First-principles data

Ca6OSn2 (Fm-3m) / r²SCAN / electron DOS effective mass 0.39 m_0 / conduction-band effective DOS at 300 K 6.1e+18 cm⁻³ / energy distance from the lowest conduction band to the next 0.00 eV / effective hole mass 1.6 m_0 / hole DOS effective mass 6.0 m_0 / valence-band effective DOS at 300 K 3.7e+20 cm⁻³
AgCoO8Se2 (C2/m) / r2SCAN+U / electron DOS effective mass 2.8 m_0 / conduction-band effective DOS at 300 K 1.2e+20 cm⁻³ / separation between the lowest conduction band and the next one of the same spin 2.94 eV / effective hole mass 4.2 m_0 / hole DOS effective mass 5.0 m_0 / valence-band effective DOS at 300 K 2.8e+20 cm⁻³
Cs2GaI6Y (Fm-3m) / r2SCAN+rVV10 / electron DOS effective mass 2.4 m_0 / conduction-band effective DOS at 300 K 9.2e+19 cm⁻³ / energy distance from the lowest conduction band to the next 0.00 eV / effective hole mass 0.59 m_0 / hole DOS effective mass 1.4 m_0 / valence-band effective DOS at 300 K 4e+19 cm⁻³
Se4Tl2Zn (I-4) / r2SCAN+rVV10 / electron DOS effective mass 0.085 m_0 / conduction-band effective DOS at 300 K 6.2e+17 cm⁻³ / energy distance from the lowest conduction band to the next 0.98 eV / effective hole mass 0.60 m_0 / hole DOS effective mass 1.4 m_0 / valence-band effective DOS at 300 K 4e+19 cm⁻³